First-principles data

compound, space group, case, functional, remark, result
low-density a-InGaZnO4 (ρ = 4.75 g/cm³), -, "O atom (neighbours Ga at 1.92 Å (which has 3 O), Zn at 2.09 Å (4 O), In at 2.22 Å (4 O), In at 2.25 Å (5 O); 2.49 Å from the defect) at an O vacancy holding one H (charge +1; as H on metal; the missing O was bonded to 2 In and 1 Ga; nearest metals Ga at 1.7 Å, In at 2.0 Å, In at 2.4 Å, Ga at 3.3 Å and Zn at 3.8 Å)", LAK on r2SCAN geometries, such values missed their lab check; a learned potential made the glass, quadrupole coupling C_Q of ¹⁷O 2.95 MHz; field-gradient asymmetry η 0.61
amorphous SiO2 with 4.1 OH per nm², -, "band of the bend of OH bonded to Si (the highest in wavenumber of 3 such; one mode per cell) at the reacting site after the step O-H* + Hf(NEtMe)4 → O-Hf(NEtMe)3* + HNEtMe, 1.5 nm² cell", rev-vdW-DF2, "not checked against measurements; one small patch, and a learned potential made the glass; the product may have lower forms", "infrared intensity (per cell, field normal to the surface) 15 km/mol"
"single Rh adatom at a B-type step on Rh(111) with 50% Mn in the edge row, at every other site", -, -, transition-state theory on PBEsol, "the same calculation in r2SCAN+rVV10 missed its lab check on barriers; the adatom is metastable, as it's lower once it enters or rearranges the surface; the added element's arrangement is assumed", rate per path of descending the step by a hop (25 °C) 0.69 s⁻¹; rate per path of descending the step by a hop (100 °C) 220 s⁻¹; rate per path of descending the step by a hop (250 °C) 160000 s⁻¹; rate per path of descending the step by a hop (400 °C) 6.3e+06 s⁻¹
orthorhombic IrSi (iridium monosilicide), #62, V_Si, DFT-PBEsol, "the same calculation in r2SCAN missed its lab check on diffusion in compounds; the perfect crystal would probably distort at 0 K; the crystal distorts easily, so it may depend on the cell; may not be converged with the cell's size", effective formation energy (stoichiometric crystal at 300 °C) 2.12 eV
gas-phase ion-pair formation e⁻ + Ru(PMe3) → Ru⁻ + PMe3⁺ + e⁻, -, -, r2SCAN-D4//ωB97X-D3(BJ), not checked against measurements; an atom's spin-orbit lowering may be too small, thermochemical threshold energy at 0 K 8.22 eV
MoO((CH3)3CN)* on Mo(321), -, -, rev-vdW-DF2, -, shortest bond from adsorbate Mo to surface Mo 2.41 Å; shortest bond from adsorbate N to surface Mo 2.17 Å; shortest bond from adsorbate O to surface Mo 2.05 Å; longest C-C bond length within the adsorbate 1.54 Å; Mo-N bond length within the adsorbate 2.07 Å; C-N bond length within the adsorbate 1.51 Å
NH4⁺-assisted cleavage by F⁻ of the Si–O bond in a Si(OH)3-OSiH3 cluster representing SiO2 in water, -, "microsolvated by 3 additional H2O, c(preassociated etchant) = 1 mol/L, associative path", LC-ωPBE-D3(BJ)/SMD//B3LYP-D4, this method missed its lab check, "Gibbs energy of the reactant complex relative to the separated reactants (25 °C) 10.8 kJ/mol; Gibbs energy of the first transition state relative to the separated reactants (Si-F forms, 25 °C) 43.5 kJ/mol; Gibbs energy of the intermediate relative to the separated reactants (adduct, 25 °C) 22.5 kJ/mol; Gibbs energy of the second transition state relative to the separated reactants (Si-O breaks, 25 °C) 68.1 kJ/mol; Gibbs energy of the product complex relative to the separated reactants (25 °C) 35.0 kJ/mol"
pristine Co(0001), -, "O atom (bonded to C; one of 3 alike) of intact adsorbed Mo(CO)6, adsorption density 1.19 nm⁻²", r2SCAN ΔSCF on r2SCAN+rVV10 geometries, "its lab check passed, but had no case like this; at best metastable, as a reacted form is lower; a charge-transfer final state, so the main line may lie higher", "core-level O 1s binding energy (from the Fermi level, calibrated to one measured line) 532.46 eV"
"Gd–Si co-doped polar o-phase ZrO2 (Pca2_1) with Gd on 12.5% and Si on 6.25% of cation sites, compensated by vacancies on 3.12% of O sites", -, "stress-free, Zr26Gd4Si2O62 SQS supercell, one configuration", r2SCAN+rVV10, the polar phase is strongly distorted, effective coordination number of Gd 6.9; mean bond length of Gd 2.322 Å; effective coordination number of Zr 6.3; mean bond length of Zr 2.133 Å; effective coordination number of Si 4.3; mean bond length of Si 1.707 Å
gaseous RuH3⁺, -, "triplet, rearranged, cation of: ruthenium trihydride", r2SCAN-D4//ωB97X-D3(BJ), "the singlet is spin-contaminated, so the true gap is probably about twice this", electronic energy of the singlet relative to the triplet 0.26 eV
CH3C(C)C(CH)CH3* → CH3C(C)C(C)CH3* + H* on Ru(0001), -, -, RPBE//rev-vdW-DF2, -, activation barrier from the adsorbed reactant 0.30 eV
O vacancy near the interfaces of HfO2 over SiO2 on Si(110), -, "0.9 Å into the amorphous HfO2 from interface 2, the first interface of SiO2 with HfO2, at a site bonded to 3 Hf, Fermi level at the VBM of Si, against O2 molecules", DFT-r2SCAN, one site in one model; not checked against measurements, formation energy (charge +1) 6.20 eV; formation energy (charge 0) 6.64 eV